Computed values

Compound; Symmetry; System; Method; Theoretical widest gap near the Fermi level [eV]; Theoretical gap between filled and empty levels [eV]
Cu2HgSiSSe3; Cm; In_Hg center, dopant: In, 12.5%; DFT-HSE06; 0.895; 0.000